formula  space group  functional  R at λ = 450 nm [%]  R at λ = 550 nm [%]  R at λ = 633 nm [%]  R at λ = 650 nm [%]
Zr3IrPt2Al3 intermetallic  P-62m, hexagonal  r2SCAN  47  50  52  51
CsCl-type ScCd  -  r2SCAN  43  48  49  50
Ag2AuAl intermetallic  C2/m, monoclinic  r2SCAN  65  67  69  70
Mg6Ir2Pt intermetallic  P-3m1, trigonal  r2SCAN  48  52  59  59
HoAlGe  Cmcm  r2SCAN  53  51  55  55
Sc2RhAu intermetallic  P4/mmm, tetragonal  r2SCAN  29  38  47  50
Sc2TiPt9 intermetallic  P4/mmm, tetragonal  r2SCAN  60  61  57  57
Au5Ga2Al2 intermetallic  P-1, triclinic  r2SCAN  67  67  68  68
Sc6C2AsSe3  C2/m, monoclinic  r2SCAN  34  40  39  38
Mo2Ru3Ga intermetallic  P4/mmm, tetragonal  r2SCAN  60  63  64  63
Fe2Ni5Al intermetallic  I4/mmm, tetragonal  r2SCAN  61  63  62  62
La12AgAl3 intermetallic  P4/mmm, tetragonal  r2SCAN  68  72  70  70
YAg2Ga intermetallic  P63/mmc, hexagonal  r2SCAN  46  45  41  38
La2Ag5Zn12 intermetallic  R-3m, rhombohedral  r2SCAN  62  67  65  65
Y2NiPtGa4 intermetallic  Amm2, orthorhombic  r2SCAN  48  53  56  56
Ag3Zn7Al intermetallic  P3m1, trigonal  r2SCAN  81  79  79  79
Ca2In4Bi3 intermetallic  C2/m, monoclinic  r2SCAN+rVV10  73  71  70  70
MnB2 (manganese diboride)  Pmmn, orthorhombic  r2SCAN  45  45  47  47
IrInSn2 intermetallic  Cmcm, orthorhombic  r2SCAN  55  56  59  58
iron vanadium selenide FeVSe2  P-4m2, tetragonal  r2SCAN+rVV10  38  34  30  30
Sm2Ru5Ga9 intermetallic  I4/mmm, tetragonal  r2SCAN  45  49  49  50
SrPd2Al3 intermetallic  Cmcm, orthorhombic  r2SCAN  48  51  50  51
mercury palladium platinum oxide HgPd2PtO6  Cmmm, orthorhombic  r2SCAN  40  47  47  49
barium iridium silicide BaIr4Si4  I4/m, tetragonal  r2SCAN  43  50  51  51